[PBEsol on HSE06 geometries] hexagonal lanthanum sesquioxide [#164], substitutional Ge impurity at the La site (GeLa), charge -2, spin 1/2, about C1 symmetry, nucleus: La with 7 O at 2.34 to 2.81 Å, 3.89 Å from the atom with the most spin (remark: this charge is never the stable one; the isotropic part lacks core polarization): isotropic ¹³⁹La hyperfine coupling a = 18.1 MHz, axial ¹³⁹La hyperfine coupling b (A∥ = a + 2b) = 2.01 MHz